First-principles data

When the (11-20) surface of rhombohedral Sn3CdP8 [R-3] is calculated with PBEsol, the surface energy is 0.6 J/m². We ran PBEsol on the (210) surface of Nb12AlSiSb2 [Fm-3] and found that its surface energy is 2.2 J/m². We ran r2SCAN+rVV10 on the (2 1 1) surface of cubic PbPo [Fm-3m] and found that its surface energy is 0.5 J/m². When the (001) surface of MoNiB2 [Pnma] (no spin) is calculated with r2SCAN, the surface energy is 2.5 J/m². We ran r2SCAN on the (3 3 1) surface of zinc-blende BP (remark: may be polar) and found that its surface energy is 2.4 J/m². We ran r2SCAN on the (10-10) surface of NiAs-type BeTe [P63/mmc] (remark: perhaps lowered by a distortion) and found that its surface energy is 0.1 J/m². We ran r2SCAN on the (1 0 2) surface of orthorhombic NiNbB2 [Pnma] (spin-restricted) and found that its surface energy is 3.2 J/m². We ran PBEsol on the (1 1 0) surface of cubic BiSnNb6 [Pm-3] and found that its surface energy is 2.1 J/m². We ran r2SCAN on the (1 1 1) surface of pyrochlore Zr2Ho2O7 (remark: may be polar) and found that its surface energy is 1.4 J/m². When the (1 0 0) surface of cubic Re3UC [Pm-3m] is calculated with r2SCAN, the surface energy is 2.6 J/m².